First-principles data

When ordered Cd0.5Zn0.5Al1.5In0.5O4 (space group Cm) is calculated with SevenNet-l3i5 (machine-learned potential), the ΔHf is -2.12 eV/atom.